{"formula": "Si_Ge-doped rutile-type GeO₂ (P42/mnm) at 4.17% Ge-site occupancy (1.5×10^21 cm^-3)", "case": "neutral dopants arranged periodically, fixed undoped r2SCAN cell, without spin-orbit interaction", "xc": "TASK on r²SCAN geometries", "remark": "not checked against measurements", "shift of the valence band edge on doping (aligned at the host's cores) [eV]": 0.029, "spectral weight kept by the valence band edge [%]": 99, "share of the valence band edge on Si [%]": 0.0, "shift of the conduction band edge on doping (aligned at the host's cores) [eV]": 0.032, "spectral weight kept by the conduction band edge [%]": 99, "share of the conduction band edge on Si [%]": 1.0}
{"formula": "the second transition state in the aqueous cleavage of the Si-C bond of SiF3-C6H5 (a cluster model of a low-k film, as made or after a plasma) by HF", "case": "3 further explicit waters, etchant at 1 mol/L, associative path; at this point: Si-C breaks and 2 H transfers", "xc": "ωB97M-V/SMD//B3LYP-D4", "Si-C Wiberg bond order (bond to the leaving group)": 0.57, "intrinsic atomic orbital charge on the central Si [e]": 2.00, "intrinsic atomic orbital charge on the leaving C [e]": -0.55}
{"formula": "Ru substituting for Sc at the coincidence interface of Al3Sc(111) with N-terminated TiN(111)", "case": "one solute atom per 0.87 nm², matched at 1:4 surface cells, rotated by 0°, TiN strained by -3.4% and -3.4%", "xc": "r²SCAN", "remark": "not checked against measurements; an idealized interface, with no sites tried inside the TiN; the conductor would break within itself first", "free-surface segregation energy from a substitutional site in bulk Al3Sc (negative if bound) (solute on the Al3Sc fracture surface) [eV]": -1.27}
{"formula": "N_O point defect close to the interface of amorphous Al₂O₃ on amorphous InGaZnO₄", "case": "layer: amorphous InGaZnO₄, distance from interface 2: 2.7 Å, bonded atoms: 1 Ga + 2 In + 1 Zn", "xc": "TASK", "remark": "one site in one model; shallow levels aren't counted; the defect moves or rebonds away from this site; includes a wider rearrangement of the stack; a more oxidized form may be more stable", "stable charge with the Fermi level at the VBM of amorphous InGaZnO4 [e]": 5, "stable charge with the Fermi level at the CBM of amorphous InGaZnO4 [e]": -1}
{"formula": "bare Au(111)", "case": "ordered monolayer of the phosphonic acid C6H6F9O3P (R-PO(OH)2 → RPO3H* + ½ H2, R = 1H,1H,2H,2H-perfluorohexyl), 2.75 molecules per nm², 1 per cell", "xc": "r²SCAN+rVV10 on rev-vdW-DF2 geometries", "remark": "this kind of calculation missed its lab check; such changes were mostly too negative; without the herringbone reconstruction", "change in work function on coating [eV]": 0.87}
{"formula": "a-In–Ga–Zn–O with cation ratio In:Ga:Zn = 2:3:1", "case": "O atom (bonded to 3 Ga; to 3 Ga and 1 Zn without the defect; 2.38 Å from the defect) at an O vacancy holding one H (charge +1; as H on metal; the missing O was bonded to 3 In and 1 Ga; nearest metals In at 2.3 Å, In at 2.4 Å, Ga at 2.4 Å, In at 2.5 Å and Ga at 2.8 Å)", "xc": "LAK on r²SCAN geometries", "remark": "such values missed their lab check; a learned potential made the glass", "quadrupole coupling C_Q of ¹⁷O [MHz]": 5.47}
{"formula": "hydroxyl-covered monoclinic ZrO₂(001) with a bridging OH density of 7.5 × 10¹⁴ cm⁻²", "case": "O atom (in C5H7O2; bonded to C, and to Zr of the surface) of reacted acetylacetone (enol) (split into C5H7O2 (on Zr) and H (on O)), coverage = 0.93/nm2", "xc": "PBEsol ΔSCF on r²SCAN+rVV10 geometries", "remark": "its lab check passed, but had no case like this; other products may be lower", "core-level O 1s binding energy (from the vacuum level of the adsorbate-free surface, calibrated to one measured line) [eV]": 536.32, "core-level O 1s binding-energy shift (relative to the substrate's own line) [eV]": 1.19}
{"formula": "amorphous In-Zn oxide (In:Zn = 1:5)", "case": "O atom (bonded to 1 In and 3 Zn at 2.00 to 2.08 Å), defect-free, quenched sample 6", "xc": "HSE06 on r²SCAN geometries", "remark": "such values missed their lab check; a learned potential made the glass", "quadrupole coupling C_Q of ¹⁷O [MHz]": -2.63}
{"formula": "amorphous indium gallium oxide with an atomic In:Ga ratio of 1:1", "case": "O atom (bonded to 3 In and 1 Ga; 2.85 Å from the defect) at an O vacancy holding two H (charge 0; as two H on metals; the missing O was bonded to 3 Ga; nearest metals Ga at 1.6 Å, Ga at 2.1 Å, Ga at 2.4 Å, In at 3.3 Å and Ga at 3.4 Å)", "xc": "r²SCAN", "remark": "not checked against measurements; a learned potential made the glass; includes a lasting rearrangement of the glass; with the core hole its sign may differ", "initial-state O 1s binding-energy shift (relative to its element's mean in the defect-free film) [eV]": 0.34, "initial-state O 1s binding-energy shift (relative to the same atom without the defect) [eV]": -0.29}
{"formula": "(111) surface of β-PbF₂", "case": "reaction PbCl* + F* + SiCl4(g) → PbCl2* + SiFCl3(g) at a top Pb atom (originally bonded to 7 F), surface unit cell of 1.35 nm²", "xc": "RPBE//r²SCAN+rVV10", "remark": "not checked against measurements; may include a rearrangement of the surface", "reaction energy of the ligand's uptake [eV]": -0.72}
{"formula": "dissociative electron attachment to gas-phase Co(CF₃)(CO)₃ producing Co(CO)₃⁻ and CF₃", "xc": "B2GP-PLYP-D3(BJ)//ωB97X-D3(BJ)", "remark": "not checked against measurements; the double hybrid and the other functionals disagree; a ground state's spin is unsure", "thermochemical threshold energy at 0 K [eV]": -2.05}
{"formula": "surface reaction CoH(PF₃)₄(ads) → Co(PF₃)₄(ads) + H(ads) on Co/Si-terminated CoSi(100) initially covered with 3.8 I adatoms per nm²", "case": "1.56 nm² surface supercell", "xc": "harmonic transition-state theory on optB88-vdW//rev-vdW-DF2", "remark": "the same calculation in rev-vdW-DF2 missed its lab check on clean surfaces' barriers; the search may have missed a lower arrangement of the layer; any barrier to entering the layer is left out; may be too fast, as any rise to the separated fragments isn't counted", "log10 of the reaction probability per collision from the gas (300 °C, if the layer doesn't block it)": -3.0}
{"formula": "Si dangling bond back-bonded to three C atoms near the SiO₂/4H-SiC(112̄0) interface", "case": "0.8 Å into the 4H-SiC from interface 1, total charge 0, reaction: Si-H + H2O → Si-OH + H2", "xc": "RPBE + transition-state theory with a kT/h prefactor", "remark": "one path at one site in one model; more than one step, with one saddle converged; the products have a lower arrangement; not checked against measurements", "log10 of the zero-point-corrected reverse rate per second (at 125 °C)": 10.2, "log10 of the zero-point-corrected reverse rate per second (at 400 °C)": 11.5}
{"formula": "a-In₂O₃", "case": "In atom (bonded to 5 O; 3.55 Å from the defect) at an O vacancy holding one H (charge +1; as H on metal; the missing O was bonded to 4 In; nearest metals In at 2.1 Å, In at 2.1 Å, In at 2.4 Å, In at 2.5 Å and In at 3.5 Å)", "xc": "r²SCAN", "remark": "such values missed their lab check, which had only other elements; a learned potential made the glass", "quadrupole coupling C_Q of ¹¹⁵In [MHz]": 233, "field-gradient asymmetry η": 0.39}
{"formula": "Sr/Si co-doped zinc-blende GaN (8.33% Sr and 8.33% Si, as fractions of cation sites)", "case": "zero external stress, random alloy modelled by one Ga₄₀Sr₄Si₄N₄₈ SQS", "xc": "DFT-LDA", "remark": "not checked against measurements", "lattice constant a [Å]": 4.508}
{"formula": "tungsten disilicide (WSi₂)", "sg": "#139", "case": "Fᵢ defect, lowest-energy site, F referenced to HF with H₂ as by-product", "xc": "r²SCAN+rVV10 on rescaled r²SCAN geometries", "remark": "not checked against measurements", "solution energy (without zero-point energy) [eV]": 5.63, "solution energy (with zero-point energy from r2SCAN) [eV]": 5.59}